Computed values

BH3/H(1 ML, fcc)/Ru(0001), associative (non-dissociative) adsorption at 0.99 nm⁻²; r2SCAN+rVV10 (remark: a bond of the surface opens); deformation energy of the surface 0.93 eV; deformation energy of the adsorbate 2.44 eV; interaction energy of the deformed adsorbate and surface -5.03 eV; nonlocal dispersion term of the adsorption energy -0.21 eV; zero-point energy change on adsorption 0.11 eV; highest harmonic wavenumber of the adsorbate 2442 cm-1
Sn(NMe2)4 adsorbed on α-cristobalite SiO2(101) with 4.9 Si-CH3 per nm², associative (non-dissociative) adsorption at 0.61 nm⁻²; r2SCAN+rVV10 (remark: at best metastable, as a reacted form is lower in r2SCAN+rVV10); deformation energy of the surface 0.09 eV; deformation energy of the adsorbate 0.05 eV; interaction energy of the deformed adsorbate and surface -0.71 eV; nonlocal dispersion term of the adsorption energy -0.55 eV
adsorbed WF6 on the distorted bare c-TaN(100) surface, associative (non-dissociative) adsorption at 0.65 nm⁻²; r2SCAN+rVV10 (remark: a lower magnetic state wasn't used; the thin slab distorts; the surface is metastable, as it has a lower form; a bond of the surface opens); deformation energy of the surface 1.99 eV; deformation energy of the adsorbate 6.26 eV; interaction energy of the deformed adsorbate and surface -12.79 eV; nonlocal dispersion term of the adsorption energy -0.51 eV
atomic O adsorbed on fluorinated anatase TiO2(101), with 5.2 terminal F and 5.2 bridging F per nm², θ = 0.86 nm⁻²; r2SCAN+rVV10; deformation energy of the surface 1.46 eV; interaction energy of the deformed adsorbate and surface -3.14 eV; nonlocal dispersion term of the adsorption energy -0.13 eV; zero-point energy change on adsorption 0.09 eV; highest harmonic wavenumber of the adsorbate 952 cm-1
AlCl3 adsorption on fluorinated monoclinic ZrO2(001), bridging F coverage 7.5 nm⁻², associative (non-dissociative) adsorption at 0.93 nm⁻²; r2SCAN+rVV10; deformation energy of the surface 0.71 eV; deformation energy of the adsorbate 0.76 eV; interaction energy of the deformed adsorbate and surface -3.79 eV; nonlocal dispersion term of the adsorption energy -0.41 eV; zero-point energy change on adsorption 0.04 eV; highest harmonic wavenumber of the adsorbate 763 cm-1
adsorbed HCOOH on clean RuO2(110), associative (non-dissociative) adsorption at 0.85 nm⁻²; r2SCAN+rVV10 (remark: the slab's magnetism is unchecked; the slab's magnetism is probably much exaggerated; at best metastable, as a reacted form is lower in r2SCAN+rVV10); deformation energy of the surface 0.10 eV; deformation energy of the adsorbate 0.10 eV; interaction energy of the deformed adsorbate and surface -1.69 eV; nonlocal dispersion term of the adsorption energy -0.27 eV; zero-point energy change on adsorption 0.06 eV; highest harmonic wavenumber of the adsorbate 3260 cm-1
pyrrole adsorbed on hydroxylated α-Al2O3(0001), with 15.3 bridging OH per nm², associative (non-dissociative) adsorption at 0.73 nm⁻²; r2SCAN+rVV10; deformation energy of the surface 0.04 eV; deformation energy of the adsorbate 0.02 eV; interaction energy of the deformed adsorbate and surface -0.72 eV; nonlocal dispersion term of the adsorption energy -0.21 eV
CHF3 on clean Cu(111), associative (non-dissociative) adsorption at 1.14 nm⁻²; r2SCAN+rVV10; deformation energy of the surface 0.00 eV; deformation energy of the adsorbate 0.00 eV; interaction energy of the deformed adsorbate and surface -0.23 eV; nonlocal dispersion term of the adsorption energy -0.16 eV; zero-point energy change on adsorption 0.00 eV; highest harmonic wavenumber of the adsorbate 3062 cm-1
PH3/Si(100)-p(2×2), clean surface with buckled dimers, associative (non-dissociative) adsorption at 0.85 nm⁻²; r2SCAN+rVV10; deformation energy of the surface 0.17 eV; deformation energy of the adsorbate 0.16 eV; interaction energy of the deformed adsorbate and surface -1.62 eV; nonlocal dispersion term of the adsorption energy -0.16 eV; zero-point energy change on adsorption 0.09 eV; highest harmonic wavenumber of the adsorbate 2467 cm-1
benzotriazole adsorbed on W(110), with half a layer of O in threefold hollows (2×1), associative (non-dissociative) adsorption at 0.88 nm⁻²; r2SCAN+rVV10; deformation energy of the surface 0.27 eV; deformation energy of the adsorbate 0.29 eV; interaction energy of the deformed adsorbate and surface -2.86 eV; nonlocal dispersion term of the adsorption energy -0.63 eV
adsorbed WF6 on a hydroxylated rutile SnO2(110) slab with 4.7 terminal OH and 4.7 bridging OH per square nanometre, associative (non-dissociative) adsorption at 0.78 nm⁻²; r2SCAN+rVV10; deformation energy of the surface 1.01 eV; deformation energy of the adsorbate 1.93 eV; interaction energy of the deformed adsorbate and surface -3.58 eV; nonlocal dispersion term of the adsorption energy -0.36 eV
SiCl4 on TiN(111) capped by 1 ML O in the N lattice sites of the next layer, associative (non-dissociative) adsorption at 1.08 nm⁻²; r2SCAN+rVV10 (remark: an idealized termination); deformation energy of the surface 0.00 eV; deformation energy of the adsorbate 0.00 eV; interaction energy of the deformed adsorbate and surface -0.43 eV; nonlocal dispersion term of the adsorption energy -0.34 eV; zero-point energy change on adsorption 0.01 eV; highest harmonic wavenumber of the adsorbate 616 cm-1